First-principles data

We ran scattering in proportion to the density of states in r2SCAN with spin-orbit coupling on Hg5O3 (#5) (temperature: 600, doping: 20) and found that its Seebeck coefficient with 10²⁰ electrons per cm³ at 600 K, with scattering in proportion to the density of states is -114 μV/K and its Seebeck coefficient with 10²⁰ holes per cm³ at 600 K, with scattering in proportion to the density of states is 296 μV/K. We ran scattering in proportion to the density of states in r2SCAN with spin-orbit coupling on SrMg3Sb2H2 (#164) (temperature: 600, doping: 20) and found that its Seebeck coefficient with 10²⁰ electrons per cm³ at 600 K, with scattering in proportion to the density of states is -80 μV/K and its Seebeck coefficient with 10²⁰ holes per cm³ at 600 K, with scattering in proportion to the density of states is 104 μV/K. We ran scattering in proportion to the density of states in r2SCAN with spin-orbit coupling on YHTe (#187) (temperature: 600, doping: 20) and found that its Seebeck coefficient with 10²⁰ electrons per cm³ at 600 K, with scattering in proportion to the density of states is -168 μV/K and its Seebeck coefficient with 10²⁰ holes per cm³ at 600 K, with scattering in proportion to the density of states is 30 μV/K. When BiTeI (#156) (temperature: 600, bands: hse06, doping: 20) is calculated with Boltzmann transport with scattering in proportion to the density of states (r2SCAN's bands fitted to HSE06's, with spin-orbit coupling), the Seebeck coefficient with 10²⁰ electrons per cm³ at 600 K, with scattering in proportion to the density of states is -31 μV/K and the Seebeck coefficient with 10²⁰ holes per cm³ at 600 K, with scattering in proportion to the density of states is 67 μV/K. We ran scattering in proportion to the density of states in r2SCAN with spin-orbit coupling on SrBeAsH (P4/nmm) and found that its Seebeck coefficient with 10²⁰ electrons per cm³ at 600 K, with scattering in proportion to the density of states is -77 μV/K and its Seebeck coefficient with 10²⁰ holes per cm³ at 600 K, with scattering in proportion to the density of states is 183 μV/K. When K3Ag3As2 (R-3m) (temperature: 600, bands: hse06, doping: 20) is calculated with Boltzmann transport with scattering in proportion to the density of states (r2SCAN's bands fitted to HSE06's, with spin-orbit coupling), the Seebeck coefficient with 10²⁰ electrons per cm³ at 600 K, with scattering in proportion to the density of states is -62 μV/K and the Seebeck coefficient with 10²⁰ holes per cm³ at 600 K, with scattering in proportion to the density of states is 120 μV/K. When 1T-SnS2 (temperature: 600, doping: 20) is calculated with scattering in proportion to the density of states in r2SCAN with spin-orbit coupling, the Seebeck coefficient with 10²⁰ electrons per cm³ at 600 K, with scattering in proportion to the density of states is -248 μV/K and the Seebeck coefficient with 10²⁰ holes per cm³ at 600 K, with scattering in proportion to the density of states is 376 μV/K. When Cu2ZnGeTe4 (#25) (temperature: 600, doping: 20) is calculated with scattering in proportion to the density of states in r2SCAN with spin-orbit coupling, the Seebeck coefficient with 10²⁰ electrons per cm³ at 600 K, with scattering in proportion to the density of states is -10 μV/K and the Seebeck coefficient with 10²⁰ holes per cm³ at 600 K, with scattering in proportion to the density of states is -8 μV/K.